Calculated properties

wurtzite beryllia in P6_3mc, interstitial Fe (Fe_i) by r2SCAN (remark: a lower state may be missing) => local moment on the Fe atom (charge +1, in its PAW sphere) 2.86 μB, local moment on the Fe atom (charge 0, in its PAW sphere) 2.13 μB